First-principles data

Within rev-vdW-DF2, CH3NC(CH3)NCH2 adsorbed on the Co (0001) facet is found to have a shortest bond from adsorbate C to surface Co of 1.99 Å, a shortest bond from adsorbate N to surface Co of 1.97 Å, a longest C-N bond length within the adsorbate of 1.46 Å and a C-C bond length within the adsorbate of 1.50 Å.